When P on N's site in wurtzite AlN (space group P63mc) (neutral, 1e20 defects/cm³, averaged over directions) is calculated with PBEsol (partly with r2SCAN force constants) + T-matrix and Boltzmann transport (remark: the same calculation in r2SCAN missed its lab check), the decrease in the lattice contribution to the thermal conductivity at 300 K is 48 % and the additional thermal resistivity at 300 K is 2.9 m K/kW.
When a Pca2_1 Hf0.5Zr0.5O2 (011) slab in vacuum (8 cation layers) (polar axis c, Hf and Zr in alternate planes, at -3% biaxial strain, bare, faces named by its polarization as cut) is calculated with PBEsol on r2SCAN+rVV10 geometries (remark: not checked against measurements; the film left that phase as it relaxed, and what it became depends on the search), the surface excess energy per unit area, averaged over both sides and referenced to the equally strained crystal is 1.157 J/m2, the excess energy over the strain-free bulk monoclinic polymorph (P21/c) is 439.5 meV per cation and the vacuum-level shift on going from the negatively to the positively polarised face is 0.00 eV.
We ran harmonic transition-state theory on RPBE//rev-vdW-DF2 on the CuI(a) → Cu(a) + I(a) dissociation step on the Al-terminated (001) facet of θ-CuAl2 (remark: the saddle has no imaginary mode on a rigid slab; the surface itself rearranges) and found that its lg(k_fwd/s⁻¹) at 200 °C is 7.5, its lg(k_fwd/s⁻¹) at 300 °C is 8.3, its lg(k_fwd/s⁻¹) at 400 °C is 8.9 and its log10 γ at 300 °C, γ = reaction probability per gas-surface collision is 0.0.
When the reaction [C5H4N]* + MoO2Cl2 → Cl* + [C5H4N]MoO2Cl* at a full inhibitor layer of pyridine (bound by pyridine → C5H4N* + H*; 3.8 per nm²) on clean C54-TiSi2(001) (1.57 nm² cell) is calculated with r2SCAN+rVV10 (remark: not checked against measurements; the slab has a lower form), the ΔE_r for forming the adsorbed products from the non-interacting reactants is -0.27 eV.